At the r²SCAN level, monoclinic MgZnSb2O7 [C2, #5] shows a static ε_r of 10.2.